Relaxed structures from a DFT study of an ordered monolayer of the phosphonic acid C12H24F3O3P (R-PO(OH)2 → RPO3H* + H*, R = 12,12,12-trifluorododecyl, H* on a surface anion) on bare AlN(10-10)

They can include metastable forms, forms that only their symmetry keeps from distorting, and reference structures, such as a clean host or a free molecule. Many lattices were held, and may come from another functional. Learned potentials proposed many of the starting structures, and made any amorphous part.

A slab (40 Al, 24 C, 6 F, 48 H, 40 N, 6 O and 2 P atoms), relaxed in rev-vdW-DF2 with the first 40 atoms held:
166
Lattice="-13.2937 -1.4621 0 -0.3952 -5.8486 0 0 0 48" pbc="T T F"
N -5.389 -6.379 1
N -13.207 -4.917 1
N -2.651 -4.917 1
N -10.469 -3.455 1
N -7.731 -1.993 1
Al -12.383 -6.46 1.201
Al -9.645 -4.998 1.201
Al -6.907 -3.536 1.201
Al -4.17 -2.074 1.201
Al -1.432 -0.612 1.201
N -10.665 -6.383 1.84
Al -4.295 -5.133 1.763
N -7.927 -4.92 1.84
Al -12.113 -3.671 1.763
Al -1.557 -3.671 1.763
N -5.19 -3.458 1.84
Al -9.376 -2.209 1.763
N -13.008 -1.996 1.84
N -2.452 -1.996 1.84
Al -6.638 -0.747 1.763
N -4.031 -5.627 3.64
N -11.849 -4.165 3.64
N -1.293 -4.165 3.64
N -9.112 -2.703 3.64
N -6.374 -1.241 3.64
Al -10.961 -5.829 3.68
Al -0.405 -5.829 3.68
Al -8.223 -4.367 3.68
Al -5.485 -2.905 3.68
Al -2.747 -1.443 3.68
N -12.045 -7.092 4.535
Al -5.674 -5.846 4.512
N -9.308 -5.63 4.535
Al -2.936 -4.384 4.512
N -6.57 -4.168 4.535
Al -10.754 -2.921 4.512
Al -0.198 -2.921 4.512
N -3.832 -2.706 4.535
Al -8.017 -1.459 4.512
N -1.094 -1.244 4.535
Al -12.319 -6.573 6.349
N -5.405 -6.346 6.344
Al -9.597 -5.105 6.346
N -13.212 -4.893 6.333
N -2.656 -4.896 6.325
N -10.496 -3.431 6.333
Al -4.109 -2.169 6.338
N -7.749 -1.978 6.328
Al -1.363 -0.722 6.341
Al -6.851 -3.655 6.352
Al -7.07 -6.575 7.228
Al -4.3 -5.09 7.215
N -7.958 -4.906 7.228
Al -1.564 -3.643 7.215
N -5.182 -3.415 7.228
Al -9.396 -2.188 7.236
N -2.462 -1.963 7.248
N -10.688 -6.348 7.27
Al -12.117 -3.663 7.27
N -13.015 -1.982 7.251
Al -0.403 -5.821 9.031
N -1.3 -4.161 8.999
N -9.131 -2.714 9.008
Al -2.735 -1.442 9.042
Al -10.942 -5.828 9.09
N -4.012 -5.632 9.056
Al -8.202 -4.366 9.062
N -11.854 -4.169 9.115
Al -5.513 -2.928 9.052
N -6.382 -1.263 9.062
Al -5.752 -5.723 9.689
N -6.559 -4.173 9.819
N -12.053 -7.105 9.921
N -9.274 -5.675 9.916
Al -2.919 -4.371 9.926
N -3.825 -2.709 9.896
N -1.078 -1.255 9.906
Al -10.73 -2.913 9.986
Al -0.224 -2.946 9.975
Al -8.028 -1.526 9.982
H -12.24 -6.871 10.915
H -9.271 -5.367 10.917
H -3.974 -2.477 10.893
H -1.164 -0.952 10.896
O -2.58 -4.745 11.599
O -0.34 -3.505 11.638
O -7.992 -2.091 11.634
O -10.304 -3.161 11.664
P -8.897 -3.133 12.417
O -8.333 -4.514 12.517
P -1.266 -4.488 12.467
H -2.386 -1.739 12.719
O -0.586 -5.78 12.783
H -10.143 -6.278 13.065
H -3.762 -2.839 13.071
C -2.841 -2.389 13.49
H -11.112 -1.399 13.677
H -4.243 -5.524 13.765
C -10.474 -6.924 13.899
C -1.855 -3.509 13.864
H -5.139 -0.881 13.93
C -9.17 -2.305 13.99
H -11.494 -4.423 14.263
H -0.962 -3.078 14.344
H -8.16 -2.021 14.338
C -4.653 -6.296 14.445
H -2.318 -4.207 14.586
H -9.568 -3.046 14.702
C -3.208 -1.535 14.703
H -6.836 -4.641 14.955
H -12.527 -5.559 15.137
H -2.288 -1.065 15.098
C -10.452 -6.088 15.18
C -11.555 -5.031 15.188
H -9.458 -5.612 15.289
H -5.492 -3.574 15.395
H -12.693 -2.548 15.44
H -3.582 -2.201 15.506
C -6.048 -4.478 15.715
C -5.098 -5.677 15.772
H -10.58 -6.751 16.059
H -4.2 -5.386 16.352
C -11.551 -4.115 16.412
C -12.708 -3.113 16.394
H -0.37 -2.213 16.396
H -5.184 -0.628 16.367
H -10.589 -3.569 16.473
H -7.989 -2.628 16.483
H -1.017 -5.026 16.558
C -6.679 -4.249 17.097
H -7.436 -5.04 17.267
H -11.605 -4.727 17.331
C -7.321 -2.881 17.325
H -6.531 -2.105 17.34
C -1.033 -5.581 17.517
H -1.565 -0.337 17.501
H -2.398 -3.181 17.643
C -12.722 -2.131 17.566
H -11.79 -1.533 17.565
H -5.907 -4.404 17.877
H -9.576 -6.855 18.117
H -12.723 -2.694 18.521
C -2.354 -3.704 18.616
H -8.975 -3.526 18.554
C -8.119 -2.829 18.629
F -3.823 -1.162 18.584
H -13.492 -5.407 18.664
C -1.102 -4.582 18.672
H -3.256 -4.339 18.679
C -8.63 -1.429 18.976
H -8.168 -6.607 19.165
H -7.492 -3.202 19.461
F -11.062 -5.256 19.647
H -1.081 -5.126 19.637
C -2.374 -2.673 19.746
H -1.518 -1.982 19.663
C -3.62 -1.828 19.769
F -4.753 -2.565 19.994
H -10.45 -2.058 20.002
C -9.547 -1.456 20.202
C -10.405 -5.944 20.645
H -2.305 -3.166 20.73
F -3.571 -0.869 20.747
F -9.373 -5.136 21.044
H -9.035 -1.914 21.066
F -11.279 -6.013 21.698
